Simulation summary

compound  space group  system  functional  formation energy [eV]
Pt₃Fe  P6₃/mmc, no. 194  neutral Pt vacancy, 24-atom cell, Pt-rich  PET-OMat-S (machine-learned potential)  1.32
LaIr6Sn4  P-6m2  neutral Sn vacancy (9-fold site), 33-atom cell, from the pure elements  DFT (PBEsol)  1.52
GaCd₂CuTe₄  I-42m, no. 121  neutral Ga on the Cu site, 32-atom cell, from the pure elements  PET-OMat-S+D3(BJ) (machine-learned potential)  0.73
Ni₃Pt₃Hf₂  P6₃/mmc, no. 194  neutral Ni vacancy, 48-atom cell, from the pure elements  r2SCAN meta-GGA  1.50